HSE06 gives the orthorhombic BaSrCdPBi (010) surface (Cmc2₁) (17.0 Å film) a calculated smallest direct gap of 0.254 eV.
HSE06 gives the monoclinic AgP₃O₈ (110) surface (C2/m) (4.1 Å film) a calculated smallest direct gap of 5.149 eV.